1. wurtzite AlN (space group P6$_3$mc), complex formed by substitutional gallium on the aluminum site and substitutional zinc on the aluminum site, charge +1, spin 1, about Cs symmetry, nucleus: N with 3 Al at 1.87 to 1.91 Å and 1 Zn at 1.93 Å, 3.27 Å from the atom with the most spin, mean of 2 alike: PBEsol on HSE06 geometries isotropic ¹⁴N hyperfine coupling a 1.29 MHz, axial ¹⁴N hyperfine coupling b (A∥ = a + 2b) 2.61 MHz, quadrupole coupling eQVzz/h of ¹⁴N 1.26 MHz, net spin on the atom (in its Voronoi cell) 0.153 electrons
2. wurtzite GaN (space group P63mc), Ca on Ga's site next to F on N's site, charge 0, spin 1/2, about C1 symmetry, nucleus: N with 4 Ga at 1.95 to 1.96 Å, 1.96 Å from the atom with the most spin: PBEsol on HSE06 geometries (remark: this charge is never the stable one) isotropic ¹⁴N hyperfine coupling a 19.5 MHz, axial ¹⁴N hyperfine coupling b (A∥ = a + 2b) 2.07 MHz, quadrupole coupling eQVzz/h of ¹⁴N 0.08 MHz, net spin on the atom (in its Voronoi cell) 0.047 electrons
3. h-BN (space group P6$_3$/mmc), complex formed by a nitrogen antisite on the boron site and a hydrogen interstitial defect, at the measured lattice, charge -2, spin 1/2, about C1 symmetry, nucleus: N with 1 N at 1.35 Å and 2 B at 1.44 to 1.51 Å, 1.35 Å from the atom with the most spin: PBEsol on HSE06 geometries isotropic ¹⁴N hyperfine coupling a 38.5 MHz, axial ¹⁴N hyperfine coupling b (A∥ = a + 2b) 20.0 MHz, quadrupole coupling eQVzz/h of ¹⁴N 3.38 MHz, net spin on the atom (in its Voronoi cell) 0.345 electrons